Computed values

According to DFT (r2SCAN), a neutral antimony-on-arsenic antisite in Ga₂SbAs (P-4m2, no. 115) (32-atom cell, from the pure elements) has a defect formation energy of 0.44 eV. At the HSE06@PBE level, an atomically thin sheet of LiBiCl₄ (C2/m, no. 12) (1 layer) shows a theoretical band gap of 3.84 eV. According to DFT (LDA), an arsenic substitutional on sulfur (next to 3 Ta) in TaMoS₂Se₂ (P3m1, no. 156) (1 in 8) has a density of states within about 0.4 eV of the Fermi level of 0.381 states/eV per atom. At the PET-OMAD-S (machine-learned potential) level, the (11-20) facet of delta-tungsten mononitride (14.2 Å film) shows a surface energy of 1.87 J/m². According to DFT (LDA), BaSrCa₄F₁₂ (C2/m, no. 12) has a mean electron mass of 0.53 electron masses. At the SCAN level, SnCdSeTe (R3m, no. 160) shows a density of states within about 0.4 eV of the Fermi level of 0.162 states/eV per atom. According to DFT (LDA), a silver substitutional on copper in Cu₂TlTe₂ (I4/mmm, no. 139) (1 in 10) has a density of states within about 0.4 eV of the Fermi level of 0.378 states/eV per atom. According to DFT (r2SCAN), a neutral germanium-site vacancy in SnGe₂Si₃N₈ (C2, no. 5) (28-atom cell) has a net spin moment of the cell of 4 μB. At the rev-vdW-DF2 level, Zn₄TeSe₃ (P-43m, no. 215) shows a hole mass (harmonic mean over directions) of 0.173 m_e. According to DFT (PBE), Zn substituting for Co in B2 CoFe (Pm-3m) (1 in 16) has a net spin moment of the cell of 69.95 μB and a largest spin moment on one atom of 2.764 μB. At the DFT (PBE) level, an atomically thin sheet of ScCl₃ (scandium chloride) shows an electron affinity of 4.29 eV. According to DFT (PBE), the (0 1 0) facet of SnGeSTe (Cm, no. 8) (8.4 Å film) has a surface energy of 0.21 J/m². According to revPBE, the (1 1 0) facet of TiCoCu₂ (Pmmm, no. 47) (6.5 Å film) (remark: doubtful) has a density of states within about 0.2 eV of the Fermi level of 0.980 states/eV per atom and a largest spin moment on one atom of 0.943 μB. At the DFT (LDA) level, MgCdCl₄ (C2/m, no. 12) shows a hole mass (harmonic mean over directions) of 1.396 m_e. At the DFT (PBEsol) level, the (11-20) facet of GaAl₄P₃As₂ (R3m, no. 160) (5.9 Å film) shows an ionization potential of 5.45 eV. At the PET-OMat-S (machine-learned potential) level, the (0 1 0) facet of NiCuAl (Imm2, no. 44) (6.6 Å film) shows a surface energy of 1.91 J/m².